First-principles data

AMSET without the carriers' screening of phonons (r2SCAN's bands fitted to HSE06's, with spin-orbit coupling) run on rhombohedral NaTl6In7S14 in R-3, #148, temperature: 600, bands: hse06, carriers: electrons, doping: 19 finished: μe (AMSET, 600 K) = 29 cm2/V·s, electron drift mobility along the second-best axis at T = 600 K from AMSET = 25 cm2/V·s, Fröhlich scattering fraction for electrons in the impurity-free crystal at 600 K = 98 %, polar optical phonon scattering rate of electrons in the pure crystal at 600 K = 194.2 per ps, electron mobility at n = 10¹⁹ cm⁻³ and 600 K (AMSET) = 27 cm2/V·s, electrical conductivity at an electron concentration of 10¹⁹ cm⁻³ and 600 K (AMSET) = 44 S/cm
r2SCAN run on cubic Ca6Pb2ON (100) surface in Fm-3m, #225 finished: γ_surf = 0.90 J/m2
r2SCAN, for the best-conducting or the mean polarisation run on cubic LuC in Fm-3m, #225, wavelength: 633, thickness: 10 finished: first plasmon energy Ep (best-conducting or mean polarisation) = 3.11 eV
AMSET without the carriers' screening of phonons (r2SCAN's bands fitted to HSE06's, with spin-orbit coupling) run on cubic Ni2In2O7 in Fd-3m, #227, temperature: 900, bands: hse06, carriers: electrons, doping: 19 finished: μe (AMSET, 900 K) = 1 cm2/V·s, electron drift mobility along the second-best axis at T = 900 K from AMSET = 1 cm2/V·s, Fröhlich scattering fraction for electrons in the impurity-free crystal at 900 K = 91 %, polar optical phonon scattering rate of electrons in the pure crystal at 900 K = 300.5 per ps, electron mobility at n = 10¹⁹ cm⁻³ and 900 K (AMSET) = 1 cm2/V·s, electrical conductivity at an electron concentration of 10¹⁹ cm⁻³ and 900 K (AMSET) = 2 S/cm